Calculated properties

Within RPBE//rev-vdW-DF2, the reaction Ru(EtCp)2* + O* → Ru(cyclo[C(CHCH3)CHCHCHCH])(EtCp)* + OH* on Ru(10-11) (remark: a lower path, on which other bonds change too, may exist; the barrier may be too low, as DFT didn't follow the whole path) is found to have an activation barrier from reactants adsorbed at infinite separation of 1.74 eV. the reaction Mo((CH3)3CN)2(N(CH3)2)2* + O* → Mo(CH3C(CH2)(CH3)N)((CH3)3CN)(N(CH3)2)2* + OH* on Mo(110) precovered with 4.6 O per nm² (1.75 nm² cell) was studied in optB88-vdW//rev-vdW-DF2 (remark: the same calculation in rev-vdW-DF2 missed its lab check on clean surfaces' barriers), where its activation barrier from reactants adsorbed at infinite separation equals 2.04 eV.